Simulation summary

According to r²SCAN linear response, NaFeAs (P4/nmm, no. 129) has an energy width of the spin-wave dispersion from a linear-response (LR) calculation of 278 meV, a linear-response Curie–Weiss temperature ΘCW of -681 K and a linear-response magnon speed of 82.7 km/s. At the r²SCAN linear response level, KFeF3 (Cmmm, no. 65) shows an energy width of the spin-wave dispersion from a linear-response (LR) calculation of 36 meV. At the r²SCAN linear response level, CrTiO3 (P-1, no. 2) shows an energy width of the spin-wave dispersion from a linear-response (LR) calculation of 910 meV, a linear-response Curie–Weiss temperature ΘCW of -147 K, a linear-response magnon speed of 26.0 km/s and a linear-response MFA antiferromagnetic transition temperature T_N of 600 K. According to r²SCAN linear response, Sr3Fe2O5Cl2 (I4/mmm, no. 139) has an energy width of the spin-wave dispersion from a linear-response (LR) calculation of 128 meV, a linear-response Curie–Weiss temperature ΘCW of -1181 K and a linear-response magnon speed of 46.1 km/s. According to r²SCAN linear response, RbFeZnP2 (I-4m2, no. 119) has an energy width of the spin-wave dispersion from a linear-response (LR) calculation of 208 meV, a linear-response Curie–Weiss temperature ΘCW of -1179 K and a linear-response magnon speed of 87.2 km/s. According to r²SCAN linear response, NiSe (P6_3/mmc, no. 194) has an energy width of the spin-wave dispersion from a linear-response (LR) calculation of 301 meV, a linear-response Curie–Weiss temperature ΘCW of -787 K and a linear-response magnon speed of 132.8 km/s. At the r²SCAN linear response level, Ca3Co2O5Br2 (I4/mmm, no. 139) shows an energy width of the spin-wave dispersion from a linear-response (LR) calculation of 212 meV, a linear-response Curie–Weiss temperature ΘCW of -1384 K and a linear-response magnon speed of 73.2 km/s. According to r²SCAN linear response, CsRuF3 (P4/mmm, no. 123) has an energy width of the spin-wave dispersion from a linear-response (LR) calculation of 93 meV, a linear-response Curie–Weiss temperature ΘCW of -618 K and a linear-response magnon speed of 41.0 km/s.